Calculated properties

Task: estimate the PBE0 result for substitutional Mg on the Al site adjacent to substitutional Si on the Al site in rhombohedral LAO (remark: a level of Mg_Al–Si_Al may be missing).
Answer: Eb for (Mg_Al–Si_Al) (q = +2) from Mg_Al (q = +1) + Si_Al (q = +1) (energy released on pairing) 0.10 eV, Eb for (Mg_Al–Si_Al) (q = +1) from Mg_Al (q = 0) + Si_Al (q = +1) (energy released on pairing) 0.19 eV and Eb for (Mg_Al–Si_Al) (q = 0) from Mg_Al (q = -1) + Si_Al (q = +1) (energy released on pairing) 0.29 eV